H2O adsorbed on Mo(321) precovered with 2.7 CH2CHCH2 per nm², 1.11 nm² cell by rev-vdW-DF2 (remark: the layer rearranges into a higher form than its reference, and a lower one may exist) → closest O(ads)–Mo(surf) contact 2.31 Å, longest oxygen-hydrogen bond length in the adsorbate 1.00 Å